Calculated properties

CsCl-type YSb in Pm-3m by rMS-RPBEl (remark: doubtful) => mean Fermi speed 3.624 10⁵ m/s
L12-ordered Cu₃Ag by WC (remark: doubtful) => mean Fermi speed 8.437 10⁵ m/s